DFT results

formula & symmetry & case & functional & remark & result \\
\hline
adsorbed Fe monomer on fully Cl-capped Si(111) (one Cl per topmost Si) & - & - & HSE06+D3(BJ)//r2SCAN+rVV10 & the same calculation in r2SCAN+rVV10 missed its lab check on metal adatoms; the adatom is metastable, as it's lower once it enters or rearranges the surface & adsorption energy referenced to the isolated gas-phase atom (negative if bound) -1.766 eV \\
a 6-atom Sn cluster on 4H-SiC(0001), with one H on each top Si atom & - & lowest flat-lying form & r2SCAN+rVV10 & - & shortest intracluster Sn–Sn distance 2.80 angstrom; distance to the nearest surface H atom 3.15 angstrom; overall charge state of the cluster from Bader charge analysis 0.09 e; cluster-projected net spin moment, Hirshfeld scheme 1.8 Bohr magnetons; adhesion energy of the cluster to the support, without cluster relaxation energy (positive = attractive) 0.75 eV \\
intermediate in the insertion reaction RhCl₃ + SiHCl → Rh(SiHCl₂)Cl₂ in the gas phase & - & on the singlet surface, new bonds made with the old ones still present & ωB97M-V//ωB97X-D3(BJ) & not checked against measurements; a ground state's spin is unsure & ΔH(298 K) relative to separated reactants -372.0 kJ mol⁻¹ \\
monoclinic ZrO2 & P21/c & Ir on Zr's site, charge +1, spin 1, about C1 symmetry, nucleus: Zr with 7 O at 2.04 to 2.27 Å, 3.21 Å from the atom with the most spin & r2SCAN on HSE06 geometries & not checked against measurements; the ground state is unsure & ⁹¹Zr quadrupole coupling constant C_Q 26.4 MHz \\